Simulation summary

HSE predicts that Dy2(CN2)3 (C2/m) (remark: 4f levels left out) has a computed Eg^dir of 3.80 eV and a computed band gap in the presence of spin-orbit coupling of 3.57 eV.

HSE06 with spin-orbit coupling where it matters, averaged at 300 K, over all directions predicts that α-silver antimony disulfide (C2/c) has an average effective mass of holes with the HSE06 hybrid functional of 1.17 m0.

Boltzmann equation in PET-MAD, on a structure that the potential relaxed and DFT didn't gives Nb₃N₂ (R-3c) (temperature: 300) an avg. phonon linewidth/frequency (300 K, BTE, ML potential) of 0.20 %, a coherence fraction κC/κL at 300 K (MLIP, BTE) of 0.18 %, a relative contribution of four-phonon processes to the scattering of heat-carrying modes at 300 K, from the Boltzmann transport equation with a machine-learned potential of 17.7 % and a thermal-conductivity-weighted median phonon mean free path at 300 K from the BTE with a machine-learning interatomic potential of 96.0 nm.

r²SCAN gives wurtzite-stannite Cu₂FeSiSe₄ a largest atomic magnetic moment of 3.27 Bohr magnetons, a magnetization of 0.00 T and an energy gain of the FM state over the most stable alternative spin configuration of -9 meV per magnetic atom.

r²SCAN, from the Fermi surface predicts that A15 Mo3Ga (Pm-3n) has an average plasma frequency of 4.33 eV.

derived from AMSET without the carriers' screening of phonons (r²SCAN's bands fitted to HSE06's, with spin-orbit coupling), and from the phonons' Boltzmann equation (r²SCAN) predicts that half-Heusler ScNiSb (F-43m) has a ZT_max (n-type, T = 600 K, κph scaled from 300 K) of 0.587.

r²SCAN, for the best-conducting or the mean polarisation gives Ti5CuGa3 (P63/mcm) (remark: above a zero of ε1 at 1.07 eV that is too damped to count) an energy of the first plasmon for the polarisation of highest conductivity or averaged over polarisations of 17.12 eV.

r²SCAN+U gives FeAlTiO₅ (Cmc2₁) a G of 87 GPa and a modulus of elasticity of 229 GPa.

HSE predicts that SbCl3F2 (I-4) has a computed energy gap of 3.4 eV.

r²SCAN predicts that Cr₄Ga₂CN (P-3m1) has a largest atomic magnetic moment of 2.23 Bohr magnetons, a magnetization of 0.00 T, an abs((N_↑ − N_↓)/(N_↑ + N_↓)) at EF of 0.00 % and an energy gain of the FM state over the most stable alternative spin configuration of -101 meV per magnetic atom.

r²SCAN+U predicts that Li₄MnFe₃O₈ (C2/m) has a largest atomic magnetic moment of 3.98 Bohr magnetons, a magnetization of 0.00 T and an energy gain of the FM state over the most stable alternative spin configuration of -21 meV per magnetic atom.

Measurements on ZnCl2 (I-42d) find a formation enthalpy of -415.3 kJ/mol, or -1.435 eV/atom (α, 298 K). HSE06+D3 gives alpha-zinc(II) chloride an enthalpy of formation of -1.4 eV atom⁻¹.

HSE predicts that inverse spinel magnesium gallium oxide (Imma) has a computed Eg^dir of 4.55 eV.

r²SCAN gives GeSiS₃ (P2₁/c) an ion-clamped dielectric constant of 5.28, a lowest optical phonon frequency ω_opt(Γ) of 48 cm-1 and a highest optical phonon frequency for q → 0 including the nonanalytic term of 625 cm-1.

HSE gives Mg2CdZn2Se5 (Imm2) an enthalpy of formation of -1.1 eV atom⁻¹.

r²SCAN gives SmZnPO(10-14) (R-3m) a specific surface energy of 0.7 J m⁻².

r²SCAN predicts that Nb₄AlC₂ (P6₃/mmc) has an enthalpy of formation of -0.5 eV atom⁻¹.

r²SCAN predicts that Fe2Co2Ge (R-3m) has a largest atomic magnetic moment of 2.85 Bohr magnetons, a magnetization of 1.72 T, an abs((N_↑ − N_↓)/(N_↑ + N_↓)) at EF of 24 % and an energy gain of the FM state over the most stable alternative spin configuration of 133 meV per magnetic atom.

G₀W₀@r²SCAN predicts that SrLaSn₆ (R-3m) has a G0W0 quasiparticle lifetime of electrons 2 eV above the Fermi level of 14.0 fs, a G0W0 electron inelastic scattering length at 2 eV of 1.9 nm, a G0W0 electron inelastic scattering length at 5 eV of 0.6 nm, an inelastic lifetime τ of 2 eV holes in the G0W0 approximation of 7.9 fs and a G0W0 hole inelastic mean free path at 2 eV of 4.1 nm.

AMSET without the carriers' screening of phonons (r²SCAN's bands fitted to HSE06's, with spin-orbit coupling) gives BiInS₃ (P2₁/m) a hole mobility at 600 K (AMSET) of 4 cm2/V·s, an AMSET power factor S²σ at optimal hole doping at 600 K of 11.4 μW/(cm K²), a thermoelectric power from AMSET for 10¹⁹ holes/cm³ at 600 K of 522 μV K⁻¹, a maximum p-type thermoelectric figure of merit at 600 K (assumed κL) of 0.52, an AMSET hole mobility along the second-best axis at 600 K of 5 cm2/V·s and a Fröhlich scattering rate for holes in the pristine material at 600 K of 354.7 per ps.

r²SCAN gives CuBe₂GaTe₄ (I-42m) an incompressibility of 57 GPa.

HSE gives Mg₅ZnN₄ (Pmmn) a κph(300 K) along a from HSE06 Boltzmann transport calculations of 7.99 W m⁻¹ K⁻¹, a phononic thermal conductivity κph parallel to the crystallographic b axis at 300 K from the BTE at the HSE06 level of 5.28 W m⁻¹ K⁻¹, a c-axis κl at T = 300 K obtained by solving the BTE at the HSE06 level of 7.49 W m⁻¹ K⁻¹, a Λ at κ_cum/κL = 0.5 (HSE06 phonon BTE, 300 K) of 34.6 nm, an isotopically pure mean κL at 300 K (HSE06, BTE) of 7.05 W m⁻¹ K⁻¹ and a proportion of heat-carrying phonon scattering due to 4-phonon interactions at 300 K (Peierls-Boltzmann equation, HSE06 hybrid functional) of 8.0 %.

r²SCAN with the gap of HSE06, with independent particles gives Mg₂Te₃O₈ (C2/c) a max. principal optical refractive index extrapolated to zero photon energy of 2.00 and a Wemple–DiDomenico oscillator energy of 8.1 eV.

r²SCAN+rVV10 predicts that Pd7InGa2 (I4/mmm) has a net spin moment of 0.0 μ_B/atom.

r²SCAN predicts that La₆Al₁₁TaO₂₈ (C2) has a volume per atom of 12 A^3/atom.

r²SCAN+U, with HSE06's ε∞ predicts that Cu₂CoSiO₅ (C2/m) has a highest optical phonon frequency for q → 0 including the nonanalytic term of 1015 cm-1 and a birefringence in the static limit of 0.263.

RPBE against the same mixture relaxed again predicts that Zr₂CuSb₃ (P-4m2) (compare: mixture) has an energy above the competing-phase mixture (RPBE) of 49 meV/atom.

r²SCAN+rVV10 gives InAsSe (P21/m) a net spin moment of 0.0 μ_B/atom.

r²SCAN gives WGe₂ (tungsten digermanide) (I4/mmm) a volume per atom of 15 A^3/atom.

r²SCAN gives LuBiO₂ (R-3m) a G of 46 GPa and a modulus of elasticity of 122 GPa.

r²SCAN gives Pd4Zn (R-3m) a mass per unit volume of 11.14 g cm⁻³, an energy relative to competing phases of 77 meV/atom, an atomisation energy per atom of 3.79 eV atom⁻¹ and a DOS(EF) of 0.72 per eV per atom.

Measurements on Rb4PbP2Se8 (orthorhombic) find a density of 4.39 g/cm³ (calculated from X-ray cell). r²SCAN+rVV10 predicts that Rb₄PbP₂Se₈ (Ibam) has a mass per unit volume of 4.48 g cm⁻³, an energy relative to competing phases of -9 meV/atom and an atomisation energy per atom of 3.23 eV atom⁻¹.